{"formula": "Sr2Ta2O7", "sg": "Cmc21", "xc": "r2SCAN+rVV10", "energy of formation [eV/atom]": -3.38}
{"formula": "Pt39Ag26F", "sg": "R3, rhombohedral", "case": "no spin", "xc": "DFT-r2SCAN", "energy of formation [eV/atom]": -0.03}
{"formula": "A-site-ordered perovskite LaCu3Cr4O12", "xc": "r2SCAN+U", "energy of formation [eV/atom]": -2.02}
{"formula": "NaCaIrH6", "sg": "F-43m, cubic", "xc": "DFT-r2SCAN", "energy of formation [eV/atom]": -0.65}
{"formula": "monoclinic potassium chlorostannate", "xc": "DFT-r2SCAN", "energy of formation [eV/atom]": -1.73, "experiment": "K2SnCl6 (Fm-3m): formation enthalpy -1518 kJ/mol (single crystal, 298 K)"}
{"formula": "Co8InO4(PO4)3F4", "sg": "P1", "xc": "r2SCAN+U", "energy of formation [eV/atom]": -1.90}
{"formula": "Gd2Ni3Si", "sg": "R-3m, rhombohedral", "xc": "r2SCAN+rVV10", "energy of formation [eV/atom]": -0.52}
{"formula": "Li2HgSiTe4", "sg": "I-42m, tetragonal", "xc": "HSE06+D3", "energy of formation [eV/atom]": -0.52}
{"formula": "Mo5Te2Se6", "sg": "Cmce, orthorhombic", "xc": "r2SCAN+D4", "energy of formation [eV/atom]": -0.36}
{"formula": "Ta6MoFe", "sg": "Pm-3, cubic", "xc": "DFT-r2SCAN", "energy of formation [eV/atom]": 0.02}
{"formula": "Al3BC3", "sg": "P63cm, hexagonal", "xc": "DFT-r2SCAN", "energy of formation [eV/atom]": -0.23}
{"formula": "10H-SiC", "sg": "P3m1", "xc": "DFT-r2SCAN", "energy of formation [eV/atom]": -0.30, "experiment": "SiC (phase not stated): formation enthalpy -65.3 kJ/mol, or -0.338 eV/atom (298 K, marked uncertain)"}
{"formula": "double perovskite Ba2NiMoO6", "xc": "DFT-r2SCAN", "energy of formation [eV/atom]": -2.52}
{"formula": "Ti4NbC4", "sg": "C2/m, monoclinic", "xc": "DFT-r2SCAN", "energy of formation [eV/atom]": -0.92}
{"formula": "BaNi4O8", "sg": "R-3m, rhombohedral", "xc": "r2SCAN+U+rVV10", "energy of formation [eV/atom]": -1.22}
{"formula": "SrZrTeO6", "sg": "P312, trigonal", "xc": "DFT-r2SCAN", "energy of formation [eV/atom]": -2.55}
{"formula": "ZrP2O7", "sg": "Pnnm", "xc": "DFT-r2SCAN", "energy of formation [eV/atom]": -2.84}
{"formula": "Sr4In6O13", "sg": "Iba2, orthorhombic", "xc": "DFT-HSE06", "energy of formation [eV/atom]": -2.00}
{"formula": "CoNi7Si8", "sg": "P-1, triclinic", "xc": "DFT-PBEsol", "energy of formation [eV/atom]": -0.60}
{"formula": "ScRh2Sn2", "sg": "Pmmn", "xc": "DFT-r2SCAN", "energy of formation [eV/atom]": -0.77}
{"formula": "TiTaSe", "sg": "P4/nmm, tetragonal", "xc": "vdW-DF-cx", "energy of formation [eV/atom]": -0.78}
{"formula": "Ba3Au2", "sg": "R-3, rhombohedral", "xc": "DFT-r2SCAN", "energy of formation [eV/atom]": -0.66}
{"formula": "V7Al45", "sg": "C2/m, monoclinic", "xc": "DFT-r2SCAN", "energy of formation [eV/atom]": -0.16}
{"formula": "Sc10In3Te3", "sg": "P-62m", "xc": "DFT-r2SCAN", "energy of formation [eV/atom]": -0.74}